First-principles data

Crystal & System & Theory & Remark & per-bond log10 TST rate (rate in s⁻¹) for 1 M etchant at T = 80 °C \\
\hline
aqueous oxidation of the Si-Si bond of SiH2-SiH2 in the ring SiH2(SiH2)3 (a cluster model of amorphous silicon) by HO2⁻ & multistep oxidation in 1 M etchant with 3 extra explicit solvent waters & PBE0-D3(BJ)/SMD//B3LYP-D4 & this method missed its lab check; the change with temperature is unreliable & 7.3 \\
aqueous cleavage of the Zn-O bond of Zn(OH)(H2O)2-OSn(OH)3 (a cluster model of an oxide of In, Ga, Zn or Sn, such as IGZO or ITO) by oxalic acid & plus 3 explicit H2O, etchant conc. 1 M, route beginning with attachment of the incoming group to the metal & LC-ωPBE-D3(BJ)/SMD//B3LYP-D4 & this method missed its lab check; the change with temperature is unreliable; the vibrations don't confirm a saddle; the metal has fewer neighbors than in many solids, so may react far more easily than its film; the metal may hold too few waters; ωB97M-V's barriers on metals are below measured ones; forms with a further bridge, which can be much lower, were left out & 6.7 \\